According to PBEsol on r2SCAN+rVV10 geometries, a free-standing cubic (P-43m) ZrO2(111) slab with 5 cation layers (at +1.5% biaxial strain, bare, held to its symmetry) (remark: not checked against measurements; keeps its phase only while its symmetry is held) has a surface energy σ (mean of both faces, relative to the equally strained crystal) of 1.2 J m-2, a relative energy (unstrained monoclinic P21/c bulk taken as zero) of 477.4 meV per cation and an abs. face-to-face vacuum-level offset of 0.08 eV.
At the PBEsol on r2SCAN+rVV10 geometries level, an m-HfO2 (110) slab in vacuum (P21/c, 6 cation layers) (bare) (remark: not checked against measurements) shows a surface energy σ (mean of both faces) of 1.5 J m-2, an energy measured from that of the bulk P21/c monoclinic structure of 598.5 meV per cation and an abs. face-to-face vacuum-level offset of 0.00 eV.
According to one-shot HSE06 on r2SCAN+rVV10 orbitals and geometries, an unsupported w-ZnO(11-20) film (P6_3mc, 3 cation layers) (bare) (remark: not checked against measurements) has a surface energy σ (mean of both faces) of 1.1 J m-2 and an energy difference ΔE relative to the bulk P63mc wurtzite polymorph of 654.6 meV per cation.
At the r2SCAN+rVV10 level, a free-standing β-Ga2O3 (001) slab (C2/m phase) with 6 cation layers (indexed on a 12.2 × 3.0 × 5.8 Å cell, 2×1 cell, with 1 H2O taken up on each face per 37 Å² cell) (remark: this method missed its lab check) shows a surface energy σ (mean of both faces, relative to the crystal and free H2O at 0 K) of 0.8 J m-2 and a total-energy change on adsorption per H2O added to the pristine slab (negative if stabilizing) of -2.566 eV.
At the r2SCAN on r2SCAN+rVV10 geometries level, an unsupported w-GaN(0001) film (P6_3mc, 6 cation layers) (2×2 cell, with 3 × (F⁻ added on the positive face and H⁺ added on the negative face) per 35 Å² cell) (remark: not checked against measurements) shows a surface energy σ (mean of both faces, relative to the crystal and free HF at 0 K) of 0.1 J m-2, a total energy minus the energies of bulk wurtzite (B4, P63mc) and isolated HF at 0 K of 19.1 meV per cation and a HF adsorption energy per pair of charges placed on the faces, relative to the clean slab (negative if exothermic) of -4.666 eV.
According to HSE06 on r2SCAN+rVV10 geometries, an m-Hf0.5Zr0.5O2 (001) slab in vacuum (P21/c, 6 cation layers) (Hf and Zr in alternate planes, at -3% biaxial strain, bare) (remark: not checked against measurements) has a surface energy σ (mean of both faces, relative to the equally strained crystal) of 1.4 J m-2, a relative energy (unstrained monoclinic P21/c bulk taken as zero) of 441.7 meV per cation, an excess energy of the equally strained parent bulk over the zero-strain bulk monoclinic polymorph (P21/c) of 79.2 meV per cation and an abs. face-to-face vacuum-level offset of 0.10 eV.
At the optB88-vdW//rev-vdW-DF2 level, a (211) slab of Al3Sc (Pm-3m, #221) (outer planes as cut: Al2/AlSc/Al2/AlSc at depths of 0.0/0.8/1.7/2.5 Å) (remark: not checked against measurements) shows a surface energy σ (at mid-range chemical potentials) of 1.4 J m-2.
At the PBEsol on r2SCAN+rVV10 geometries level, a free-standing (110) film of 8 cation layers cut from zinc blende (F-43m) AlN (indexed on a 4.4 × 4.4 × 4.4 Å cell, bare) (remark: not checked against measurements) shows a surface energy σ (mean of both faces) of 2.5 J m-2, an energy difference ΔE relative to the bulk P63mc wurtzite polymorph of 561.2 meV per cation, an energy of the crystal that it was cut from relative to the bulk wurtzite (P63mc) phase of 44.7 meV per cation and an abs. face-to-face vacuum-level offset of 0.00 eV.
According to rev-vdW-DF2, a (100) slab of Mo5Si3 (I4/mcm, #140) (outer planes as cut: Mo2/Mo2/Si2/Mo2 at depths of 0.0/0.5/1.0/1.9 Å, axes: 9.7 × 9.7 × 4.9 Å) (remark: not checked against measurements) has a surface energy σ (at mid-range chemical potentials) of 3.3 J m-2, a surface energy σ (Si-poor limit) of 3.3 J m-2 and a surface energy σ (Si-rich limit) of 3.4 J m-2.
At the LDA on rescaled PBEsol geometries level, a (310) slab of W (Im-3m, #229) (unreconstructed, vicinal to (110)) (remark: not checked against measurements) shows a surface energy σ of 4.2 J m-2. In the lab, W (Im-3m) shows a mean surface energy of 2.9 J/m² (crystal-vapour).
At the rev-vdW-DF2 level, a (111) slab of TiSi (Pnma, #62) (outer planes as cut: Ti/Si/Si/Ti at depths of 0.0/0.6/1.0/1.6 Å, axes: 6.5 × 3.6 × 5.0 Å) (remark: not checked against measurements) shows a surface energy σ of 2.5 J m-2.
According to r2SCAN+rVV10//rev-vdW-DF2, a (100) slab of CuAl (C2/m, #12) (outer planes as cut: Cu/Al/Al/Cu at depths of 0.0/0.1/0.5/1.3 Å, axes: 12.1 × 4.1 × 6.9 Å) (remark: not checked against measurements) has a surface energy σ of 1.7 J m-2.